Simulation summary

## hydroxylated (001) surface of anatase TiO2 with 4.7 terminal OH groups per nm², surface Ti atom (bonded to 6 O; 1.4 Å below the adsorbate-free surface's top heavy atom; one of 2 alike) beside intact adsorbed butanal, θ = 0.78 nm⁻²
r2SCAN+rVV10 results
remark: the real surface's full reconstruction is left out; at best metastable, as a reacted form is lower; a bond of the surface opens
shortest Ti-O bond distance: 1.86 Å
d_max(Ti–O): 2.17 Å